With HSE06 on r2SCAN geometries, we obtain for an O atom (bonded to 1 In, 1 Ga and 1 Zn; 3.21 Å from the defect) at an O vacancy (charge 0; the missing O was bonded to 3 In; nearest metals In at 1.7 Å, In at 1.8 Å, In at 2.1 Å, Zn at 3.1 Å and In at 3.2 Å) in amorphous InGaZnO4 (remark: such values missed their lab check; a learned potential made the glass) a quadrupole coupling C_Q of ¹⁷O of 4.71 MHz.